Calculated properties

Crystal; Case; Theory; Remark; Enthalpy of mixing from the two-dimensional end members ScSbSe2Te and ScSbSe2S of the same structure type [meV per atom]
Sc2Sb2Se4TeS; sheet; PET-MAD-S 1.6+D3(BJ) (machine-learned potential); doubtful: the cell and its end members may not have kept one structure; -5.778